Simulation summary

With r²SCAN+U, we obtain for LiNiMnO₄ [Imma, no. 74] a largest atomic moment of 2.64 μB, a magnetisation of 0.70 T and a lead of parallel spins over the best other order of 4.5 meV per magnetic atom.
With r2SCAN, we obtain for Fe6Ge2B [P-62m] a largest atomic moment of 2.51 μB, a magnetisation of 1.56 T, a size of the spin polarisation at Fermi level of 72.1 % and a lead of parallel spins over the best other order of 38 meV per magnetic atom.